Q: What does rev-vdW-DF2 give for monoclinic TaSiC2 (space group Cm)?
A: The electronic density of states near the Fermi level (within about 0.2 eV) is 0.321 states/eV per atom.

Task: estimate the optB86b-vdW result for the (100) orthorhombic Mg8Pd2Sn3 surface (space group Cmmm) (8.7 Å thick) (remark: doubtful).
Answer: electronic density of states near the Fermi level (within about 0.2 eV) 0.372 states/eV per atom

Q: What does r2SCAN give for AuAg3 (space group Cmcm)?
A: The electronic density of states near the Fermi level (within about 0.2 eV) is 0.284 states/eV per atom.

Task: estimate the HSE06 result for the (11-20) trigonal NiBiTe surface (space group P3m1) (16.0 Å thick).
Answer: electronic density of states near the Fermi level (within about 0.2 eV) 0.315 states/eV per atom

Task: estimate the HSE06 result for tetragonal Nb2Ir2In (space group P4/mbm).
Answer: electronic density of states near the Fermi level (within about 0.2 eV) 0.412 states/eV per atom

Task: estimate the r2SCAN result for the (100) orthorhombic NbPt2 surface (space group Immm) (7.0 Å thick).
Answer: electronic density of states near the Fermi level (within about 0.2 eV) 0.824 states/eV per atom

Task: estimate the HISS result for the (100) tetragonal Y2InSn2 surface (space group P4/mbm) (7.7 Å thick) (remark: doubtful).
Answer: electronic density of states near the Fermi level (within about 0.2 eV) 0.346 states/eV per atom

Task: estimate the HSE06 result for rhombohedral RhCoPt2 (space group R-3m).
Answer: electronic density of states near the Fermi level (within about 0.2 eV) 0.582 states/eV per atom and largest on-site spin moment 2.307 Bohr magnetons

Task: estimate the BEEF-vdW result for the (100) surface of Ta6Nb (space group C2/m) (5.1 Å film).
Answer: electronic density of states near the Fermi level (within about 0.2 eV) 1.197 states/eV per atom

Q: What does HSE06 give for ScAlGe (space group I4/mmm)?
A: The electronic density of states near the Fermi level (within about 0.2 eV) is 0.314 states/eV per atom.

Task: estimate the PBEsol result for the (100) tetragonal FeCo5Zn2 surface (space group I4/mmm) (7.9 Å thick).
Answer: electronic density of states near the Fermi level (within about 0.2 eV) 0.996 states/eV per atom, spin polarisation near the Fermi level -65.88 % and largest on-site spin moment 2.826 Bohr magnetons

Task: estimate the PBEsol result for the (100) tetragonal SrCoRuGe2 surface (space group I-4m2) (6.2 Å thick).
Answer: electronic density of states near the Fermi level (within about 0.2 eV) 0.823 states/eV per atom

Task: estimate the r2SCAN result for the (010) orthorhombic Y6RhZn5 surface (space group Cmmm) (14.8 Å thick).
Answer: electronic density of states near the Fermi level (within about 0.2 eV) 0.686 states/eV per atom

Q: What does vdW-DF3-opt2 give for the (110) tetragonal TaNi2Al3 surface (space group P4/mmm) (8.1 Å thick)?
A: The electronic density of states near the Fermi level (within about 0.2 eV) is 0.609 states/eV per atom.

Task: estimate the r2SCAN result for the (100) monoclinic Pd4AuSn surface (space group C2/m) (8.4 Å thick).
Answer: electronic density of states near the Fermi level (within about 0.2 eV) 0.388 states/eV per atom

Q: What does PBEsol give for the (11-20) hexagonal aluminum diboride surface (space group P6/mmm) (9.0 Å thick)?
A: The electronic density of states near the Fermi level (within about 0.2 eV) is 0.208 states/eV per atom.

Q: What does BEEF-vdW give for the (10-10) hexagonal NiWP2 surface (space group P63/mmc) (14.4 Å thick)?
A: The electronic density of states near the Fermi level (within about 0.2 eV) is 0.446 states/eV per atom.

Task: estimate the PBEsol result for SrAu2Ge2 (space group P4/nmm).
Answer: electronic density of states near the Fermi level (within about 0.2 eV) 0.415 states/eV per atom

Q: What does r²SCAN-L give for the (001) orthorhombic NbRhNi2 surface (space group Pmmn) (13.8 Å thick)?
A: The electronic density of states near the Fermi level (within about 0.2 eV) is 0.685 states/eV per atom.

Task: estimate the r2SCAN result for the (001) surface of HfTiAuN (space group Cmcm) (6.4 Å film).
Answer: electronic density of states near the Fermi level (within about 0.2 eV) 0.571 states/eV per atom

Task: estimate the TM result for a (001) slab of CmAs (thickness ≈ 12 Å, Sn substituted for the outermost Cm).
Answer: electronic density of states near the Fermi level (within about 0.2 eV) 0.232 states/eV per atom, spin polarisation near the Fermi level 25.98 % and largest on-site spin moment 6.673 Bohr magnetons

Q: What does LDA give for the (100) surface of AgPSe (space group Pnma) (18.4 Å film)?
A: The electronic density of states near the Fermi level (within about 0.2 eV) is 0.149 states/eV per atom.

Task: estimate the r2SCAN result for the (110) tetragonal Ir4Rh surface (space group I4/m) (8.5 Å thick).
Answer: electronic density of states near the Fermi level (within about 0.2 eV) 1.327 states/eV per atom

Task: estimate the r2SCAN result for the (101) tetragonal CuInSn surface (space group P42/mmc) (10.9 Å thick).
Answer: electronic density of states near the Fermi level (within about 0.2 eV) 0.366 states/eV per atom

Task: estimate the PBEsol result for Ti4AuC2As (space group P-6m2).
Answer: electronic density of states near the Fermi level (within about 0.2 eV) 0.695 states/eV per atom, isotropic shear modulus μ (Hill approximation) 49.34 GPa, Young's modulus (Voigt–Reuss–Hill average) 135.4 GPa, elastic constant C11 223.2 GPa, elastic constant C12 172.8 GPa and elastic constant C13 125.8 GPa

Task: estimate the HISS result for rhombohedral Sc4IrCu2Al (space group R-3m).
Answer: electronic density of states near the Fermi level (within about 0.2 eV) 0.450 states/eV per atom

Task: estimate the optB88-vdW result for the (100) tetragonal Mg2LaPd2 surface (space group I4/mmm) (4.1 Å thick).
Answer: electronic density of states near the Fermi level (within about 0.2 eV) 0.439 states/eV per atom

Q: What does BEEF-vdW give for the (001) surface of Pt4Cu5Al (space group P-1) (11.5 Å film)?
A: The electronic density of states near the Fermi level (within about 0.2 eV) is 0.371 states/eV per atom.

Q: What does r²SCAN+D3(BJ) give for tetragonal HfPtPd2 (space group I4/mmm)?
A: The electronic density of states near the Fermi level (within about 0.2 eV) is 0.350 states/eV per atom and the mean carrier speed at the Fermi energy is 5.190 10⁵ m/s.

Q: What does r2SCAN give for the (10-10) surface of BaMgAu2Zn2 (space group P-3m1) (15.6 Å film)?
A: The electronic density of states near the Fermi level (within about 0.2 eV) is 0.450 states/eV per atom.

Q: What does PBEsol give for the (100) tetragonal Fe4Co4Ni5 surface (space group I4/m) (4.5 Å thick)?
A: The electronic density of states near the Fermi level (within about 0.2 eV) is 1.216 states/eV per atom, the spin polarisation near the Fermi level is -69.21 % and the largest on-site spin moment is 3.118 Bohr magnetons.

Q: What does HSE06 give for the (11-20) trigonal VMoC surface (space group P3m1) (7.4 Å thick)?
A: The electronic density of states near the Fermi level (within about 0.2 eV) is 0.519 states/eV per atom.